At the r²SCAN level, an O vacancy with 2 N in place of 2 O beside it near the interface of Al2O3 on cation-terminated In0.5Ga0.5As(001) (interface 1 (cation-terminated upper (001) face of In<sub>0.5</sub>Ga<sub>0.5</sub>As under Al<sub>2</sub>O<sub>3</sub>), 0.1 Å into In<sub>0.5</sub>Ga<sub>0.5</sub>As) (remark: one site in one model; shallow levels aren't counted) shows a stable charge across the gap of In0.5Ga0.5As of 0.00 e.